First-principles data

| Formula | Symmetry | Method | Remark | Mean distance from the Zr site to its 4 nearest neighbours [Å] |
|---|---|---|---|---|
| ZrSiO4 | Amm2 | DFT-LDA | doubtful | 1.919 |
| HfZr<sub>2</sub>O<sub>6</sub> | C2 | GGA-PBEsol | - | 1.956 |
| ZrSiN<sub>2</sub>O | P2<sub>1</sub> | GGA-PBE | - | 2.049 |
| Zr<sub>2</sub>Si<sub>3</sub>O<sub>10</sub> | C2 | r²SCAN | - | 1.959 |